Compound & Symmetry & Method & Remark & ΔE$_{mix}$ vs. P4/mmm Hf$_2$CrIn and P4/mmm Hf$_2$NbIn [meV/atom] \\
\hline
Hf$_6$NbCr$_2$In$_3$ & Cmmm & vdW-DF-C09 & doubtful: it includes the strain energy of another functional's geometry & 17.56 \\